Simulation summary

With r²SCAN+SOC, we obtain for conduction-band electrons in Be4CdTe5 in I-4m2 a highest power factor over relaxation time (300 K) of 12 ×10¹⁰ W/(m K² s), a highest power factor over relaxation time (600 K) of 32 ×10¹⁰ W/(m K² s) and a highest power factor over relaxation time (900 K) of 52 ×10¹⁰ W/(m K² s).

With r²SCAN+rVV10, we obtain for ordered MgTe0.8S0.2 in I-4m2 a formation energy of -1.12 eV/atom.

With r²SCAN+U, we obtain for NiAu2GeO4 in P2/m (at 300 K) a lattice thermal conductivity within one 100 nm grain (a) of 10 W/(m K), a lattice thermal conductivity within one 100 nm grain (b) of 13 W/(m K) and a lattice thermal conductivity within one 100 nm grain (c) of 9.8 W/(m K).

With r²SCAN, we obtain for Al7Au3Ca in R-3c a mean on site force constant (Ca) of 76 N/m, a mean on site force constant (Au) of 139 N/m and a mean on site force constant (Al) of 101 N/m.

Calculations on Sc3AuO6 in P-1 (evaluated at temperature T = 300 K) with r²SCAN yield a lattice thermal conductivity within one 100 nm grain (a) of 5.9 W/(m K), a lattice thermal conductivity within one 100 nm grain (b) of 5.2 W/(m K) and a lattice thermal conductivity within one 100 nm grain (c) of 3.9 W/(m K).

Calculations on pyrite-type PdN2 in Pa-3 (at 600 K) with r²SCAN yield a lattice thermal conductivity of 6.5 W/(m K), an isotopically pure lattice thermal conductivity of 6.6 W/(m K), a lattice thermal conductivity in 100 nm grains of 5.2 W/(m K), a lattice thermal diffusivity of 1.9 mm²/s, an isochoric heat capacity of 3.48 MJ/(m³ K) and a heat capacity weighted anharmonic linewidth percent of frequency of 4.2.

Calculations on CdHgTe2 in Cm with r²SCAN and r²SCAN+rVV10 yield an electronic permittivity of 10.1, an ionic permittivity of 4.92, a refractive index of 3.18, a birefringence of 0.052, a reflectance below the gap of 0.272 and an electronic polarisability of 24.9 Å³ per formula unit.

With r²SCAN, we obtain for the Bi 4f core level of mullite-type Ga4Bi2O9 (reference: bismuth, in space group 166) a binding energy from the valence band top of 157.05 eV, a binding energy shift of 0.05 eV, an initial state part of the shift of -1.40 eV and a screening part of the shift of 1.45 eV.